Calculated properties

Formula  Symmetry  Method  Density [g/cm³]  Mean distance to the nearest neighbour [Å]  Lattice constant a [Å]  Lattice constant c [Å]  Mean distance from the Al site to its 3 nearest neighbours [Å]
hexagonal AlBNAs  No. 187  PBE+D3(BJ)  3.227  1.880  3.257  7.100  1.880